[optB86b-vdW on r²SCAN geometries] AuAl2 (Fm-3m), Sb on Al's site, rich limits set by the pure elements or spontaneous vacancies, ignoring other compounds (remark: not checked against measurements): dissolution energy of Sb from bulk Sb (Au-rich) = 0.74 eV, dissolution energy of Sb from bulk Sb (Al-rich) = 1.40 eV
[binary-encounter-Bethe (BEB) theory on G0W0 levels//ωB97X-D3(BJ)] gaseous MoMeF4, name: tetrafluoro(methyl)molybdenum (remark: not checked against measurements): peak total electron-impact ionisation cross-section = 12.0 Å², incident electron energy at maximum ionization cross section = 102 eV
[HSE06 hybrid DFT] baddeleyite-type hafnium oxide, La–Cu defect pair (La(Hf)–Cu(i)), charge +1, spin 1/2, about C1 symmetry, nucleus: La with 7 O at 2.23 to 2.46 Å, part of the defect, 3.07 Å from the atom with the most spin (remark: hardly checked against measurements for such a metal; the isotropic part lacks core polarization): lanthanum-139 principal hyperfine constant closest to zero = -3.60 MHz, lanthanum-139 principal hyperfine constant A_2 (second largest in magnitude) = -4.94 MHz, lanthanum-139 principal hyperfine constant A_zz (largest in magnitude) = -5.25 MHz
[r2SCAN meta-GGA] Al diffusion along the coincidence interface of Rh(111) with Al-terminated α-Al2O3(0001), 3:1 coincidence cell, rotation angle 30°, Al2O3 strained by -2.2% and -2.2% (remark: this method missed its lab check; an idealized interface; the cell's two interfaces act on each other across the thin layer): relative energy of substitutional Al, referenced to the most stable Al state there = 0.00 eV, E(Al_Rh + V_Rh pair) − E(most stable Al state there) = 0.44 eV, relative energy of the Al interstitial or interstitialcy, referenced to the most stable Al state there = 0.41 eV
[DD-r²SCAN] zinc-blende ZnS, N at the S position (NS), spin-polarized, total moment 0 μB at charge state +1 and 1 μB at charge state 0 (remark: it has rearranged away from the named sites; such values missed their lab check): relaxation energy in charge state 0, from the equilibrium geometry of charge state +1 = 3.52 eV
[TASK] an O vacancy with added H near the interface of Hf0.5Zr0.5O2/SiO2 on Si(001), 0.1 Å into the amorphous SiO2 from interface 2, the first interface of SiO2 with Hf0.5Zr0.5O2 (remark: one site in one model; one charge is only metastable; the passivant doesn't stay bonded at the defect; its depth differs with its charge; the same calculation in HSE06 missed its lab check): defect level (+3/+1) above E_V of silicon = -0.95 eV, defect level (+2/+1) above E_V of silicon = -2.15 eV
[HSE06 hybrid DFT] sapphire (alumina), C–C defect pair (CAl–CAl), charge +3, spin 1/2, about C1 symmetry, nucleus: Al with 5 O at 1.82 to 1.99 Å, 1.99 Å from the atom with the most spin (remark: the isotropic part lacks core polarization): isotropic hyperfine parameter a for ²⁷Al = -13.3 MHz, ²⁷Al anisotropic hyperfine constant b (A∥ = a + 2b) = 0.98 MHz
[r²SCAN+rVV10] initially bare rutile GeO2(110), after replacing 0.9 O per nm² by 2 Br each, 1.07 nm² cell (remark: from a provisional projection; sensitive to the slab's thickness): mean ICOHP per Br-Ge bond, added Br with 1 Ge neighbors = -6.03 eV, mean BO(Br–Ge) by ICOBI, added Br bonded to 1 Ge = 0.85
[optB86b-vdW on r²SCAN geometries] dinickel silicide (Pnma, No. 62), vacancy-mediated Os diffusion, Ni sublattice, paired with V_Ni, lattice parameters b < a < c, rich limits at the elemental references or the onset of spontaneous vacancy formation, other compounds not considered (remark: the same calculation in r2SCAN missed its lab check; diffusion in real samples may be far faster): activation energy of diffusion with equilibrium vacancies, Ni-rich = 2.67 eV, activation energy of diffusion with equilibrium vacancies, Si-rich = 1.86 eV
[RPBE//rev-vdW-DF2] surface reaction Zr(C2H5)Br3* → ZrBr3* + C2H5* over Al-terminated D0_23-ZrAl3(110): reaction barrier measured from the adsorbed reactant = 0.40 eV
[DFT (PBEsol)] nickel (Fm-3m, No. 225), Zr–vacancy pair (ZrNi–VNi), most stable configuration on the diffusion path: solute local moment = -0.2 Bohr magnetons, defect-induced magnetic moment change ΔM = -4.3 Bohr magnetons
[G0W0@ωB97X-D3(BJ)//ωB97X-D3(BJ)] gaseous MgCl(NCO), name: chloro(isocyanato)magnesium (remark: not checked against measurements): E_B of occupied level 8 (numbered from the HOMO, degenerate levels grouped) = 28.2 eV, E_B of occupied level 9 (numbered from the HOMO, degenerate levels grouped) = 33.3 eV
[B3LYP-D4/C-PCM with 12 explicit outer waters] [Al(C2H4NO2)3] in aqueous solution, octahedral, singlet, ligand bound by 3 amine N and 3 carboxyl O; ligand, in any protonation state: glycinate: average distance from aluminum to the coordinated carboxyl oxygen = 1.896 Å, avg. d(Al–N_amine) = 2.021 Å, count of donated hydrogen bonds to outer-sphere water = 5, number of H-bonds accepted from outer-shell waters = 6
[DFT (PBEsol)] Pd2Al3 (P-3m1), O at a vacancy of Pd near Pd on Al's site, replacing one 2d Al atom (remark: not checked against measurements): formation energy relative to that of interstitial O next to a vacancy of Al, vacancy on the 2d Al site = -0.69 eV
[r2SCAN meta-GGA] monoclinic zirconia (P21/c, No. 14), Hf–H defect pair (Hf(Zr)–H(i)), charge +1, atom: Zr with 7 O at 2.04 to 2.25 Å, 2.7 Å from the defect: ground-state Bader charge of Zr = 2.67 e, defect-induced change in the Bader charge on zirconium = 0.01 e
[r²SCAN with half a core hole] a-In–Ga–Zn–O with cation ratio In:Ga:Zn = 3:1:2, O atom (of a hydroxyl; neighbours Zn at 1.99 Å (which has 4 O), In at 2.16 Å (6 O), Ga at 2.30 Å (5 O); H at 0.973 Å; 0.97 Å from the defect) at interstitial H (charge +1; as a hydroxyl; nearest metals Zn at 2.5 Å, In at 2.7 Å, Ga at 2.8 Å, Ga at 3.0 Å and In at 3.1 Å), broadening of 1 eV, energy axis shifted so the ZnO peak matches experiment (remark: such values missed their lab check; a learned potential made the glass; the structure isn't a minimum in HSE06): O K-edge absorption threshold (taken at a cross-section of 0.25 Mb) = 533.99 eV, O K-edge XAS centroid (528–548 eV) = 539.89 eV, position of the only O K-edge absorption peak = 539.8 eV
[LAK on r²SCAN geometries] a-In–Ga–Zn–O with cation ratio In:Ga:Zn = 1:2:1, O atom (bonded to 1 In and 2 Ga at 1.84 to 2.13 Å), non-defective cell, melt-quench realization 8 (remark: such values missed their lab check; a learned potential made the glass): C_Q(¹⁷O) = 5.21 MHz
[HISS] rutile titanium dioxide (P42/mnm, No. 136), Ru at the Ti position (RuTi), spin-polarized, total moment 2 μB at charge state 0 and 1 μB at charge state -1 (remark: depends on the cell's size): total mass-weighted distortion ΔQ (0/-1) = 1.07 amu^½ Å, largest shift in atomic position between the relaxed 0 and -1 charge states = 0.06 Å
[r²SCAN+rVV10] bare CoSi2(111), ending in a Si-Co-Si trilayer, F atom (bonded to Mo; 3.0 Å above the adsorbate-free surface's top heavy atom) of intact adsorbed MoF6, coverage 0.91 per nm² (remark: partly dissociated, with a bond stretched by over 18%; at best metastable, as a reacted form is lower): F–Mo bond length = 1.85 Å
[optB88-vdW//rev-vdW-DF2] cyclo[CH(O)CHCHCH2CHCH]* + O* → cyclo[CH(O)CHCHCHCHCH]* + OH* on Ir(100) (remark: the same calculation in rev-vdW-DF2 missed its lab check): ΔE‡ from the separately adsorbed reactants = 1.01 eV
[r²SCAN + a Boltzmann size-effect model] Nb3B4 (Immm, No. 71), (100) surface orientation, in-plane transport direction orthogonal to [010], no grain boundaries, purely diffuse surface scattering (remark: not checked against measurements; its bulk resistivity comes from a calculation that missed its lab check): film resistivity ρ at t = 5 nm, T = 295 K = 23.5 μΩ-cm, film resistivity ρ at t = 10 nm, T = 295 K = 17.5 μΩ-cm, film resistivity ρ at t = 20 nm, T = 295 K = 14.3 μΩ-cm
[r2SCAN meta-GGA] Ga_Mg-doped MgZnO2 (Pmc21) at 6.25% site fraction, 1.3×10²¹ Ga/cm³, ordered alloy supercell, periodic charge-neutral doping, pristine r2SCAN lattice constants, SOC not included (remark: the same calculation in HSE06 missed its lab check): ε_F − ε_v = 3.609 eV, energy upshift ΔE of the fundamental absorption edge = 0.964 eV, m*_e,opt = 0.510 m₀, ħω_p = 1.89 eV
[r2SCAN meta-GGA] CoSn (P6/mmm, No. 191), shear displacement by [0001] across the (11-20) plane, slip between atomic layers separated by 1.31 Å (remark: not checked against measurements; an electronic state is unsure): τ_max (relaxed only along the normal) = 19.03 GPa
[ωB97M-V//ωB97X-D3(BJ)] an intermediate of the gas-phase ligand exchange Ir(acac)(cod) + AlI3 → Ir(cod)I + Al(acac)I2, singlet, with both the old and the new bonds; acac: acetylacetonate, cod: 1,5-cyclooctadiene (remark: not checked against measurements): ΔH(298 K) relative to separated reactants = -142.1 kJ/mol
[r²SCAN+rVV10] H adsorbed on clean Ru(10-10), coverage 8.7 nm⁻², lateral cell area of 0.92 nm² (remark: its electronic state is in doubt; r2SCAN+rVV10's magnetism here may be an artefact): number of back bonds broken in the simulation cell = 0
[r2SCAN meta-GGA] S at the Mo(110)/TaN(0001) coincidence interface with Ta-terminated WC-type TaN, ground-state solute site, one solute per 1.05 nm² of interface, lattice-matched at 15:14 surface cells with a 0.4° twist, TaN strained by 1.4% and -0.7% (remark: an idealized interface, with no sites tried inside the TaN): shortest S-Mo distance from the solute = 2.47 Å, shortest S-Ta distance from the solute = 2.56 Å, q_Bader of the S solute = -1.21 e, Voronoi volume of the S solute = 15.9 Å³
[HSE06 hybrid DFT] V_O defect in amorphous Ga-Zn oxide, Ga/Zn = 1/1, average over 5 sites with 2 Ga + 2 Zn around the O site, E_F at the CBM, relative to ½O2 (remark: a learned potential made the glass; not checked against measurements): formation energy at charge +2 = 4.61 eV
[r²SCAN-D4//ωB97X-D3(BJ)] reaction of Ga(C2H5)I2 with HI to form GaI3 and C2H6 in the gas phase: 298 K reaction enthalpy = -123.2 kJ/mol
[rev-vdW-DF2 with HSE06 band edges] GaAl3P4 (P-43m), interstitial Li, an ordered alloy, with the pure elements as reservoirs (remark: a lower state may be missing; not checked against measurements): formation energy (E_F = E_g/2) = -0.44 eV, favoured charge state with the Fermi energy at the middle of the band gap = 1 e
[r2SCAN meta-GGA] interfacial O-vacancy–2H complex at the Al2O3/GaAs(001) interface with Ga termination, 0.1 Å into the amorphous Al2O3 from interface 1, the upper cation-terminated (001) face of GaAs against Al2O3 (remark: one site in one model; includes a wider rearrangement of the stack; a lower structure may be missing; not checked against measurements): binding energy (positive if bound) relative to 2 separate atoms of interstitial H 5.5 Å into the amorphous Al2O3 (Fermi level at mid-gap of GaAs) = 0.38 eV, binding energy (positive if bound) relative to 2 separate atoms of interstitial H 5.5 Å into the amorphous Al2O3 (Fermi level at the CBM of GaAs) = 1.61 eV
[LAK on r²SCAN geometries] amorphous indium-zinc oxide (1:3 In:Zn), In atom (bonded to 5 O at 2.08 to 2.24 Å), non-defective cell, melt-quench realization 5 (remark: such values missed their lab check, which had only other elements; a learned potential made the glass; the sign means little, as η is near 1): C_Q (e²qQ/h) of ¹¹⁵In = -133 MHz
[r²SCAN + Kubo-Greenwood on PBEsol geometries] copper dialuminide (I4/mcm, No. 140), randomly distributed substitutional Ge on Al sites, c = 2.9/100 per lattice site, or 4% relative to Al sites only, static ions, directional average: residual (zero-temperature) resistivity = 5.3 μΩ-cm, concentration-normalised residual resistivity of the defects = 1.9 μΩ cm per % of sites